Computed values

formula	symmetry	case	theory	remark	result
AlNiPdBa	R3m, No. 160	-	r2SCAN	-	phonon resistivity ρph perpendicular to c at room temperature 17.23 micro-ohm cm; phonon-limited resistivity along the c axis at room temperature 100.7 micro-ohm cm; electron-phonon coupling strength λ 0.411; mean free path of electrons at room temperature 6.330 nm
Pt5W	P-62m, No. 189	+1% [1-100] uniaxial strain	EAM (force field)	-	frequency of the lowest Γ-point optical mode (negative values denote imaginary frequencies) 49.44 cm-1
GaSrB2O6	R-3, No. 148	(0001) biaxial strain, ε = +1%	PET-OMat-S (machine-learned potential)	without LO-TO splitting	ω_max(Γ) 1161 cm-1
InKCl3	R3, No. 146	(0001) biaxial strain, ε = -1%	r2SCAN	-	energy relative to the unstrained structure 0.400 meV per atom; mean biaxial stress (tension positive) -0.214 GPa